Compound & Functional & Remark & Result \\
\hline
one adsorbed C atom on the bare (100) surface of ZrN & r2SCAN+rVV10 & the program warned about an electronic state & d$_{min}$(adatom–N) at the lowest-energy adsorption site 1.38 Å; z$_{ad}$ − z$_{top}$(clean) at the lowest-energy site 1.05 Å; atoms-in-molecules (AIM) charge at the lowest-energy site -0.64 e; Hirshfeld spin moment (absolute value) of the adsorbed atom at its global-minimum adsorption site 0.00 μ_B \\
isolated Mn adatom on an h-BN monolayer & r2SCAN+rVV10 & - & adatom–N bond length (shortest) at the lowest-barrier diffusion transition state 3.46 Å; transition-state height above the clean surface's topmost atom, for the lowest-barrier hop 3.35 Å; QTAIM (Bader) charge at the saddle point of the lowest-barrier hop 0.05 e; abs(m$_{s}$) of the adatom from Hirshfeld partitioning, saddle point of the lowest-barrier hop 5.01 μ_B \\